Calculated properties

| compound | symmetry | case | method | result |
|---|---|---|---|---|
| orthorhombic ScNbN2Br2 | No. 25 | two-dimensional (2D) nanosheet, 1 layer | PBE+D3(BJ) | average nearest-neighbor distance ⟨d_NN⟩ 2.260 Å; geometric thickness (center to center of the outermost atoms) 5.775 Å; lattice parameter a 3.500 Å; b-axis length 4.003 Å |
| rhombohedral Bi | R-3m | (11-20) surface, 9.0 Å film | PBEsol | average nearest-neighbor distance ⟨d_NN⟩ 3.038 Å; vertical distance between the film's topmost and bottommost nuclei 6.555 Å; min. internuclear distance 3.036 Å |
| Hf3P2 | Pnma | (010) surface, 3.6 Å film | PBEsol | average nearest-neighbor distance ⟨d_NN⟩ 2.529 Å; vertical distance between the film's topmost and bottommost nuclei 2.350 Å; min. internuclear distance 2.487 Å |
| orthorhombic Cu3BrI2 (100) | No. 44 | 4.2 Å film | PBE | average nearest-neighbor distance ⟨d_NN⟩ 2.451 Å; vertical distance between the film's topmost and bottommost nuclei 2.671 Å; min. internuclear distance 2.395 Å |
| tetragonal YNi2B2C (yttrium nickel borocarbide) | No. 139 | (100) facet, 7.0 Å film | PBEsol | average nearest-neighbor distance ⟨d_NN⟩ 1.822 Å; vertical distance between the film's topmost and bottommost nuclei 5.470 Å; min. internuclear distance 1.458 Å |
| tetragonal CuSnO2 | No. 99 | two-dimensional (2D) nanosheet, 2 layers | rev-vdW-DF2 | average nearest-neighbor distance ⟨d_NN⟩ 2.020 Å; geometric thickness (center to center of the outermost atoms) 6.076 Å; mean interlayer d-spacing 4.512 Å |
| orthorhombic ordered Sc0.4In0.4Al0.2N (010) | No. 44 | 6.9 Å film | PBE | average nearest-neighbor distance ⟨d_NN⟩ 2.199 Å; vertical distance between the film's topmost and bottommost nuclei 4.736 Å; min. internuclear distance 2.076 Å |
| PdCd3 | - | (111) film, about 7 Å thick, with Al for the outermost Cd | PBEsol | average nearest-neighbor distance ⟨d_NN⟩ 2.860 Å; geometric thickness (center to center of the outermost atoms) 4.735 Å; nearest-neighbor distance between a substituted site and the rest of the film 2.884 Å |
| orthorhombic CoB (cobalt monoboride) | No. 63 | (010) facet, 10.7 Å film | PBEsol | average nearest-neighbor distance ⟨d_NN⟩ 1.949 Å; vertical distance between the film's topmost and bottommost nuclei 9.049 Å; min. internuclear distance 1.844 Å |
| trigonal K2PdC2 (11-20) | No. 164 | 10.4 Å film | PBE | average nearest-neighbor distance ⟨d_NN⟩ 2.046 Å; vertical distance between the film's topmost and bottommost nuclei 7.828 Å; min. internuclear distance 1.272 Å |
| alpha-NaFeO2-type potassium bismuth sulfide (11-20) | - | 6.2 Å film | PBE | average nearest-neighbor distance ⟨d_NN⟩ 2.883 Å; vertical distance between the film's topmost and bottommost nuclei 4.582 Å; min. internuclear distance 2.724 Å |
| InS | Pnnm | (010) surface, 5.3 Å film | PBE | average nearest-neighbor distance ⟨d_NN⟩ 2.657 Å; vertical distance between the film's topmost and bottommost nuclei 2.811 Å; min. internuclear distance 2.657 Å |
| InGa3C3 | P-6m2 | (11-20) surface, 6.9 Å film | PBEsol | average nearest-neighbor distance ⟨d_NN⟩ 2.001 Å; vertical distance between the film's topmost and bottommost nuclei 5.475 Å; min. internuclear distance 1.916 Å |
| HfZrCN | R3m | (11-20) surface, 4.9 Å film | PBEsol | average nearest-neighbor distance ⟨d_NN⟩ 2.212 Å; vertical distance between the film's topmost and bottommost nuclei 3.300 Å; min. internuclear distance 2.171 Å |
| BP (boron phosphide) | - | (110) surface slab, about 11 Å thick, with N for the outermost P | PBE | average nearest-neighbor distance ⟨d_NN⟩ 1.804 Å; geometric thickness (center to center of the outermost atoms) 8.697 Å; nearest-neighbor distance between a substituted site and the rest of the film 1.548 Å |
| wurtzite boron nitride (11-20) | - | 7.7 Å film | PBE | average nearest-neighbor distance ⟨d_NN⟩ 1.500 Å; vertical distance between the film's topmost and bottommost nuclei 6.302 Å; min. internuclear distance 1.418 Å |
| α-tin monoxide | - | two-dimensional (2D) nanosheet, 4 layers | PBE+D3(BJ) | average nearest-neighbor distance ⟨d_NN⟩ 2.246 Å; geometric thickness (center to center of the outermost atoms) 16.66 Å; mean interlayer d-spacing 4.771 Å |
| rhombohedral AlBAs2 (11-20) | No. 160 | 16.7 Å film | PBE | average nearest-neighbor distance ⟨d_NN⟩ 2.174 Å; vertical distance between the film's topmost and bottommost nuclei 15.87 Å; min. internuclear distance 2.062 Å |
| Sn3SeS5 | - | two-dimensional (2D) nanosheet | PBEsol | average nearest-neighbor distance ⟨d_NN⟩ 2.582 Å; geometric thickness (center to center of the outermost atoms) 3.095 Å; lattice parameter a 6.357 Å; average distance from Se to its 3 nearest neighbors 2.687 Å; average distance from S to its 3 nearest neighbors 2.574 Å |
| InAs (indium arsenide) | - | (110) surface slab, about 11 Å thick, with N for the outermost As | PBEsol | average nearest-neighbor distance ⟨d_NN⟩ 2.365 Å; geometric thickness (center to center of the outermost atoms) 7.303 Å; nearest-neighbor distance between a substituted site and the rest of the film 2.127 Å |
| PbBi | Fm-3m | (001) surface, 6.4 Å film | PBEsol | average nearest-neighbor distance ⟨d_NN⟩ 3.059 Å; vertical distance between the film's topmost and bottommost nuclei 3.843 Å; min. internuclear distance 3.059 Å |
| AsP | R3m | (11-20) surface, 16.3 Å film | PBEsol | average nearest-neighbor distance ⟨d_NN⟩ 2.348 Å; vertical distance between the film's topmost and bottommost nuclei 14.37 Å; min. internuclear distance 2.285 Å |
| monoclinic ordered Ga0.75Al0.25N (010) | No. 12 | 7.5 Å film | PBE | average nearest-neighbor distance ⟨d_NN⟩ 2.018 Å; vertical distance between the film's topmost and bottommost nuclei 5.896 Å; min. internuclear distance 1.933 Å |
| orthorhombic PbO (lead(II) oxide) | No. 31 | two-dimensional (2D) nanosheet, 2 layers | rev-vdW-DF2 | average nearest-neighbor distance ⟨d_NN⟩ 2.246 Å; geometric thickness (center to center of the outermost atoms) 8.894 Å; mean interlayer d-spacing 6.108 Å |